Within PET-OMat-S (machine-learned potential), 21R-SiC [R3m] is found to have an energy per atom referenced to the P63mc structure of -1.45 meV/atom.